DFT results

Boltzmann equation in PET-MAD, on a structure that the potential relaxed and DFT didn't predicts that HfMo3O8 (P3m1) (temperature: 300) has a mean lattice thermal conductivity at 300 K by the Boltzmann equation in a learned potential of 11.40 W/(m K), a lattice thermal conductivity in its best direction at 300 K by the Boltzmann equation in a learned potential of 12.07 W/(m K), a lattice thermal conductivity in its worst direction at 300 K by the Boltzmann equation in a learned potential of 10.04 W/(m K), a ratio of the best direction's lattice thermal conductivity to the worst's at 300 K by the Boltzmann equation in a learned potential of 1.20, a mean lattice thermal conductivity with one isotope of each element at 300 K by the Boltzmann equation in a learned potential of 11.73 W/(m K) and a mean width of the phonons, as a share of their frequency, at 300 K by the Boltzmann equation in a learned potential of 1.13 %. DFT (r2SCAN) gives the InGaTeO6 (201) surface (P4_2nm) a surface energy of 1.36 J/m2. DFT (r2SCAN) predicts that MoGe (Pnma) has a volume of 16.1 Å³/atom. DFT (r2SCAN) gives Zn5Ga6O14 (P-1) a shear modulus of 80 GPa and a Young's modulus of 209 GPa. Boltzmann equation in r²SCAN+rVV10 predicts that BaSe2 (C2/c) (temperature: 300) has a mean lattice thermal conductivity at 300 K by the Boltzmann equation in r2SCAN of 1.82 W/(m K), a lattice thermal conductivity in its worst direction at 300 K by the Boltzmann equation in r2SCAN of 1.50 W/(m K), a ratio of the best direction's lattice thermal conductivity to the worst's at 300 K by the Boltzmann equation in r2SCAN of 1.48, a mean width of the phonons, as a share of their frequency, at 300 K by the Boltzmann equation in r2SCAN of 2.84 % and a share of the lattice thermal conductivity that is tunnelling between modes at 300 K by the Boltzmann equation in r2SCAN of 6.09 %. Boltzmann equation in PET-OMat, on a structure that the potential relaxed and DFT didn't gives Cu3HgAl2Ta2O12 (Pn-3) (temperature: 300) a share of the lattice thermal conductivity that is tunnelling between modes at 300 K by the Boltzmann equation in a learned potential of 13.65 %, a share of the heat-carrying phonons' scattering that is by four-phonon collisions at 300 K by the Boltzmann equation in a learned potential of 4.5 %, a free path beyond which half of the heat is carried at 300 K by the Boltzmann equation in a learned potential of 38.7 nm, a lattice thermal conductivity along a at 300 K by the Boltzmann equation in a learned potential of 4.37 W/(m K), a lattice thermal conductivity along b at 300 K by the Boltzmann equation in a learned potential of 4.37 W/(m K) and a lattice thermal conductivity along c at 300 K by the Boltzmann equation in a learned potential of 4.37 W/(m K). HSEsol gives Ge3SiO8 (Immm) a magnetic moment of 0.00 μB/atom. phonons alone in r²SCAN, at 300 K gives ScMg4Al3B16 (P6/mmm) (spin-orbit: if heavy) a phonon-limited resistivity at 300 K in r2SCAN, with any correction for spin-orbit coupling of 7.01 μΩ cm and a mean free path of electrons at 300 K in r2SCAN, with any correction for spin-orbit coupling of 29.2 nm. DFT (r2SCAN) gives HgAl2O4 (Fd-3m) a formation energy of -2.38 eV/atom. DFT (r2SCAN) gives LiAgGa2S4 (Pmn2_1) a magnetic moment of 0.00 μB/atom. r²SCAN+rVV10 gives CuPt3O4 (Cmmm) a formation energy of -0.58 eV/atom. hybrid DFT (HSE06) gives KNa3Li2AlAs3 (P-1) a theoretical least direct gap of 1.65 eV.